Computed values

a Si dangling bond (backed by three Si) with Al in place of the Si near the interface of SiO2 on Si0.75Ge0.25(001) strained to Si, 0.8 Å into the Si0.75Ge0.25 from interface 2; HSE06 (remark: one site in one model; one charge is only metastable; this method missed its lab check); transition level above valence band of Si0.75Ge0.25 (0/-1) 1.12 eV